In₃Al₆CN₈ [P1], two solute atoms far from each other / PBE / M_tot per cell 2 μ_B / highest spin moment of any atom 0.298 μ_B
scandium chloride [R3̄], neutral vacant Sc site, biaxially strained by +1.5% in the (0001) plane, cell of 32 atoms / PBE / M_tot per cell 3 μ_B / highest spin moment of any atom 0.508 μ_B
ScInN2 [P4/mmm] / PET-OMAD-S+D3(BJ) (machine-learned potential) / cell volume per atom 12 Å³ per atom
CaSc₂CO₂ [I4/mmm], (100) surface, 5.9 Å slab / PBEsol / WF 2.5 eV
rock-salt titanium nitride, neutral C interstitial, supercell of 32 atoms, under titanium-rich conditions / PBEsol / formation enthalpy 5.8 eV
B20 nickel monosilicide [P2₁3], (001) surface, 6.8 Å slab / r2SCAN / surface energy σ 0.9 J/m^2
BaSiN₂ [Cmce], (001) surface, 11.3 Å slab / HSE06@PBE / electron affinity 1.0 eV
nickel diantimonide [Pnnm], (001) surface, 7.8 Å slab / LDA / electronic DOS in a window of about ±0.2 eV centered on the Fermi energy 0.566 states/eV per atom